{"compound": "monoclinic Cd₂Si₂AsP₃", "space_group": "C2", "system": "(001) face, terminated by a half layer of As, with Cd beneath", "method": "r2SCAN", "surface energy σ [J m⁻²]": 0.85}
{"compound": "tetragonal titanium silicide Ti₃Si", "space_group": "P4₂/n", "system": "(001) face, terminated by Si (out of TiSi), with Ti (out of TiSi) and Ti beneath", "method": "r2SCAN", "surface energy σ [J m⁻²]": 2.17}